Within DFT-LDA, Sn₆PbSi₃ in R3m is found to have a density of states within about 0.2 eV of the Fermi energy of 0.181 states/eV per atom.